Calculated properties

r2SCAN+rVV10 gives the etch step (*O)2SiF2 + PF5(g) → (*O)SiF3 + *OPF4 (PF5 breaking the Si-O back bond; once the site has reacted with 1 HF) on OH-functionalized amorphous SiO$_2$ at 4.1 OH/nm² (central Si with r(Si–F) = 1.57, 1.58 Å and r(Si–O) = 1.59, 1.61 Å before reaction, scissile bond 1.59 Å, A$_{cell}$ = 1.45 nm²) (remark: one patch of a glass that a learned potential made; one site of one small amorphous model; the surface is metastable, as it has a lower form) a dipole change Δμ per cell along the outward surface normal (adsorbed-product state minus starting surface) of -0.14 e Å.

r2SCAN+rVV10 gives the etch step (*Si)2(*SiF)SiF + HF(g) → (*Si)2SiF2 + *SiHF (HF breaking the Si-Si dimer bond; doped with P; P in place of a subsurface Si, two bonds from the site) on F/Si(100)-(2×1) with F-Si-Si-F dimers (computational cell spanning 1.18 nm² in the surface plane) (remark: a state is metallic, and so sensitive to the k-mesh; for very heavy doping, and the dopant's effect is uncertain by about 0.1 eV) a dipole change Δμ per cell along the outward surface normal (adsorbed-product state minus starting surface) of 0.11 e Å.

r2SCAN+rVV10 gives the etch step (*Si)2SiF2 + HF(g) → (*Si)SiF3 + *SiH (HF breaking the Si-Si back bond; once the site has reacted with 1 HF) on Si0.5Ge0.5(100)-(2×1), with one H on each dimer atom (at the Si that starts bonded to F at 1.60, F at 1.61, Si at 2.34 and Si at 2.35 Å, whose 2.35 Å bond breaks, 1.22 nm² cell) (remark: one random arrangement of the alloy) a difference in outward supercell dipole between the transition state and the starting surface (TS minus surface) of -0.07 e Å, a Hirshfeld charge on the reacting F atom at the transition state of -0.10 e, a Hirshfeld charge on the reacting H atom at the transition state of 0.06 e and a dipole change Δμ per cell along the outward surface normal (adsorbed-product state minus starting surface) of -0.07 e Å.

r2SCAN+rVV10 gives the etch step (*N)2(*NH)SiF + HF(g) → (*N)2SiF2···*NH2 (HF adding across the Si-N back bond (to *NH); biaxially strained by +4%) on β-Si$_3$N$_4$(0001) with surface group densities of 6.0 nm⁻² for NH$_2$ and 6.0 nm⁻² for NH (computational cell spanning 1.62 nm² in the surface plane) a dipole change Δμ per cell along the outward surface normal (adsorbed-product state minus starting surface) of -0.15 e Å.